Simulation summary

Crystal	Space group	Case	Theory	Remark	Result
reduced-density amorphous InGaZnO<sub>4</sub> (ρ = 4.75 g cm⁻³)	-	O atom (bonded to 1 Ga and 3 Zn; 3.69 Å from the defect) at interstitial H (charge -1; as a hydroxyl; nearest metals Zn at 2.4 Å, Zn at 2.4 Å, Zn at 2.5 Å, Zn at 2.5 Å and Ga at 2.6 Å)	r²SCAN	not checked against measurements; a learned potential made the glass; it may ionize in a larger cell; metals trap two of the electrons, and in HSE06 such forms are almost never as stable as charge +1; without the cell's charged background, about 0.2 eV higher per unit of positive charge; with the core hole its sign may differ	O 1s XPS binding energy shift (initial-state approximation) referenced to the mean of all O sites in the defect-free film 0.29 eV; initial-state ΔBE(O 1s) vs. the same atom without the defect -0.08 eV
alpha-quartz SiO2	P3221	Al on Si's site next to As on Si's site, charge -1, spin 1/2, about C1 symmetry, nucleus: O with 1 Si at 1.61 Å and 1 As at 1.85 Å, 1.85 Å from the atom with the most spin	PBEsol on HSE06 geometries	this charge is never the stable one	¹⁷O A<sub>iso</sub> -125 MHz; ¹⁷O anisotropic hfi parameter (A∥ − a)/2 -34.5 MHz; oxygen-17 quadrupole coupling constant (QCC) -5.21 MHz; N↑ − N↓ in the atom's Voronoi cell 0.213 electrons